With r2SCAN shifted to the HSE06 gap, we obtain for C6Cs2N9Na (P63/m) a refractive index n (λ → ∞) of 1.69, an optical permittivity ε_opt of 2.86, an index of refraction at 589 nm of 1.72, a static electronic birefringence of 0.476, a birefringence at a wavelength of 589 nm of 0.516 and a constringence of 36. With r2SCAN+rVV10 shifted to the HSE06 gap, we obtain for Cl6PdScTl (P312) a refractive index n (λ → ∞) of 1.94, an optical permittivity ε_opt of 3.78, an index of refraction at 589 nm of 2.05, a static electronic birefringence of 0.004, a birefringence at a wavelength of 589 nm of 0.023 and a photon energy at which the direct absorption coefficient reaches 1 μm⁻¹ of 2.49 eV.